At the hybrid DFT (HSE06) level, CaZn(NH2)2F2 in Cmcm shows a net spin moment of 0.00 μ_B/atom. According to r2SCAN+rVV10, the lutetium zirconium oxide Lu$_2$Zr$_5$O$_{13}$ in I$\bar{4}$m2 has a net spin moment of 0.00 μ_B/atom. According to DFT (r2SCAN), the hafnium tin oxide Hf$_2$SnO$_5$ in Pca2$_1$ has a net spin moment of 0.00 μ_B/atom. According to r2SCAN+rVV10, Zr$_2$N$_2$Po in P2$_1$/m has a net spin moment of 0.00 μ_B/atom. According to r2SCAN+U, Ba16LaCu7NbTe7O48 in Cmmm (remark: the magnetic order is undecided) has a net spin moment of 0.01 μ_B/atom. According to hybrid DFT (HSE06), B25C6N25 in Cm has a net spin moment of 0.00 μ_B/atom. At the r2SCAN+U level, the cesium titanium chloride Cs$_2$TiCl$_4$ in Pnma (remark: the magnetic order is undecided) shows a net spin moment of 0.29 μ_B/atom. At the DFT (r2SCAN) level, GaSiAs in Imm2 shows a net spin moment of 0.00 μ_B/atom. According to DFT (r2SCAN), the titanium tantalum gold carbide TiTa$_2$Au$_2$C$_2$ in R$\bar{3}$m has a net spin moment of 0.00 μ_B/atom. At the r2SCAN+rVV10 level, the tin bismuth telluride Sn$_2$BiTe in R$\bar{3}$m shows a net spin moment of 0.00 μ_B/atom. At the hybrid DFT (HSE06) level, Nd2O3 in R-3c (remark: 4f moments left out) shows a net spin moment of 0.00 μ_B/atom. According to r2SCAN+D4, Y$_2$O$_2$Te in I4/mmm has a net spin moment of 0.00 μ_B/atom. At the DFT-PBEsol level, intermetallic TaNi$_2$Ru in Cmcm shows a net spin moment of 0.00 μ_B/atom. At the DFT (r2SCAN) level, the barium zinc oxide Ba$_3$ZnO$_4$ in Pmc2$_1$ shows a net spin moment of 0.00 μ_B/atom. According to hybrid DFT (HSE06), the cesium indium sulfide CsInS$_2$ in C2/c has a net spin moment of 0.00 μ_B/atom. According to r2SCAN+rVV10, Li2AgAs in Pnma has a net spin moment of 0.00 μ_B/atom. At the DFT-PBEsol level, intermetallic ScAl in I$\bar{4}$m2 (remark: the magnetic order is undecided) shows a net spin moment of 0.00 μ_B/atom. According to r2SCAN+rVV10, intermetallic MoGa$_2$ in Fddd has a net spin moment of 0.00 μ_B/atom. According to r2SCAN+rVV10, Mo$_3$Sb$_5$Te$_2$ in I4/mmm has a net spin moment of 0.00 μ_B/atom. At the DFT (r2SCAN) level, intermetallic LaIrIn in P6$_3$/mmc shows a net spin moment of 0.00 μ_B/atom. According to DFT (r2SCAN), the yttrium platinum silicide YPt$_7$Si$_6$ in R$\bar{3}$m has a net spin moment of 0.00 μ_B/atom. At the r2SCAN+rVV10 level, TeS$_2$ in P$\bar{3}$ shows a net spin moment of 0.00 μ_B/atom. According to DFT (r2SCAN), Ge$_2$TeSe in R3m has a net spin moment of 0.00 μ_B/atom. According to r2SCAN+U, SrMn4(PO4)6 in P21 has a net spin moment of 0.00 μ_B/atom. According to r2SCAN+rVV10, the niobium rhenium oxide NbReO$_6$ in P$\bar{4}$2$_1$m has a net spin moment of 0.00 μ_B/atom. According to DFT (r2SCAN), the tin silicide SnSi$_9$ in I$\bar{4}$ has a net spin moment of 0.00 μ_B/atom. At the r2SCAN+rVV10 level, VW4MnZn6Al12 in Pm shows a net spin moment of 0.00 μ_B/atom. According to r2SCAN+U+rVV10, Ba$_{11}$Ti$_8$O$_{26}$(O$_2$) in Pmmm has a net spin moment of 0.00 μ_B/atom. At the r2SCAN+rVV10 level, the lithium magnesium tin selenide Li$_2$MgSnSe$_4$ in P2$_1$ shows a net spin moment of 0.00 μ_B/atom. According to DFT (r2SCAN), Cs2Ti6O6N3 in P21/c has a net spin moment of 0.00 μ_B/atom. At the hybrid DFT (HSE06) level, the barium terbium gallium selenide Ba$_2$TbGaSe$_5$ in Cmc2$_1$ (remark: 4f moments left out) shows a net spin moment of 0.00 μ_B/atom. According to r2SCAN+rVV10, Li$_4$MgCdAs$_2$Te in P3m1 has a net spin moment of 0.00 μ_B/atom.